Computed values

formula & space group & system & theory & remark & result \\
\hline
Al_4 cluster on the clean m-HfO$_{2}$(-111) surface & - & best structure from the search, no reaction with the substrate & r2SCAN+rVV10 & this method missed its lab check; rests on an intact structure that is metastable against reacting with the surface & energy per atom to break the cluster up completely into isolated adatoms on the surface 0.45 eV; energy cost of splitting off one atom as an isolated adatom 0.83 eV \\
wurtzite GaN & P63mc & Cu on Ga's site, net spin 1 μB at charge -1 and 0 μB at charge -2 & r2SCAN & this method missed its lab check & (-2/-1) double acceptor level above the valence band 2.29 eV; (-2/-1) double acceptor level below the conduction band 0.07 eV \\